Computed values

We ran DFT (LDA) on ordered Mg<sub>0.75</sub>Cd<sub>0.25</sub>Se in P-43m and found that its mean atomic volume is 26.3 A^3/atom.
When In<sub>Au</sub> (q = 0) (5-fold site) in Ca<sub>2</sub>Au<sub>3</sub>InAl<sub>4</sub> intermetallic in P-4m2 (30-atom cell, from the pure elements) is calculated with r²SCAN+SOC (remark: doubtful: it includes the strain energy of another functional's geometry), the defect formation energy is 1.47 eV.